formula; case; theory; Bader net charge on the adsorbed molecule or its fragments [e]; VL shift upon adsorption [eV]
(allyl)(cyclopentadienyl)palladium adsorbed on α-cristobalite SiO2(101) with 4.9 single silanols per nm²; coverage 0.61 per nm², intact; r²SCAN+rVV10; 0.08; -0.47